First-principles data

Crystal	Space group	System	Functional	Remark	Result
Pt₂Al₃	P-3m1	-	PBEsol	-	near-Fermi-level density of states (DOS, window half-width ≈ 0.4 eV) 0.192 states/eV per atom
Ca5In	P4/mmm	-	r2SCAN	-	near-Fermi-level density of states (DOS, window half-width ≈ 0.4 eV) 0.876 states/eV per atom
Sc₂FePt	Fm-3m	aluminum substitutional on iron, 1 out of 8	LDA	-	near-Fermi-level density of states (DOS, window half-width ≈ 0.4 eV) 0.583 states/eV per atom; maximum local spin moment 0.000 μ_B
La5P4S	C2/m	Se substituting for P (site 1 of 2), 1 in 12	SG4	-	near-Fermi-level density of states (DOS, window half-width ≈ 0.4 eV) 0.283 states/eV per atom
LaPdZnGe₂	I-4m2	neutral lanthanum antisite on the palladium site, simulation box of 25 atoms	rev-vdW-DF2	doubtful: the average over energy may be far from the value at the Fermi level itself, and can even change the other way	near-Fermi-level density of states (DOS, window half-width ≈ 0.4 eV) 0.368 states/eV per atom
LaYRu₂Si₂	P4mm	titanium substitutional on yttrium, 1 out of 4	HSE06	-	near-Fermi-level density of states (DOS, window half-width ≈ 0.4 eV) 0.432 states/eV per atom
SrPt₃Ga₂	P6/mmm	neutral vacant strontium site, simulation box of 36 atoms	PBEsol	-	near-Fermi-level density of states (DOS, window half-width ≈ 0.4 eV) 0.316 states/eV per atom
Ca₆Pt₅Au	Immm	-	optPBE-vdW	-	near-Fermi-level density of states (DOS, window half-width ≈ 0.4 eV) 0.231 states/eV per atom
FePt₂Ni	P4/mmm	-	HSE03	doubtful: the run may have ended in a false, metastable or unconverged electronic or spin state	near-Fermi-level density of states (DOS, window half-width ≈ 0.4 eV) 0.369 states/eV per atom; DOS spin polarization near EF -52.10 %
Rh₃NiAl₄	P4/mmm	-	PBEsol	-	near-Fermi-level density of states (DOS, window half-width ≈ 0.4 eV) 0.365 states/eV per atom
dihafnium sulfide	P6₃/mmc	yttrium substitutional on hafnium, 1 out of 16	PBEsol	-	near-Fermi-level density of states (DOS, window half-width ≈ 0.4 eV) 0.433 states/eV per atom
MgFeIr₂	P4/mmm	ruthenium substitutional on iron, 1 out of 8	PBEsol	-	near-Fermi-level density of states (DOS, window half-width ≈ 0.4 eV) 0.878 states/eV per atom; DOS spin polarization near EF 3.35 %; net spin magnetization integrated over the cell 0.799 μ_B; maximum local spin moment 2.154 μ_B